DFT results

We ran vdW-DF2 on NH3 on an initially clean (100) surface of TiN (coverage 0.86 × 10¹⁴ cm⁻², molecular state) and found that its shortest bond from adsorbate N to surface Ti is 2.35 Å.